Computed values

Within r2SCAN+D3(BJ), C<sub>8</sub>H<sub>8</sub>OS<sub>2</sub> (space group P-1) (biaxially strained by +1% in the (001) plane) is found to have a computed E<sub>g</sub>^dir of 2.261 eV.